{"formula": "B20-type manganese monogermanide", "xc": "PBEsol", "atomic volume [Å3/atom]": 12.8}
{"formula": "TiSiC2", "sg": "P63mc, #186", "xc": "MACE-MPA-0 (machine-learned potential)", "atomic volume [Å3/atom]": 11.6}
{"formula": "MnFeNi2", "sg": "Imm2, #44", "case": "(100) biaxial strain, ε = -1%", "xc": "MEAM (force field)", "atomic volume [Å3/atom]": 11.5}
{"formula": "wolframite-type GaTaO4", "sg": "P2/c", "xc": "MACE-MPA-0 (machine-learned potential)", "atomic volume [Å3/atom]": 11.0}
{"formula": "TiNbGe2", "sg": "Cmmm, #65", "case": "at 5 GPa", "xc": "PBE", "atomic volume [Å3/atom]": 16.0}
{"formula": "TiCrC2", "sg": "P4/mmm", "xc": "PBE", "remark": "doubtful", "atomic volume [Å3/atom]": 9.2}
{"formula": "TiCuAl", "sg": "P3m1", "xc": "PBE", "atomic volume [Å3/atom]": 15.0}
{"formula": "ordered W0.5Mo0.5O3", "sg": "Pmma, #51", "xc": "PBE", "atomic volume [Å3/atom]": 14.4}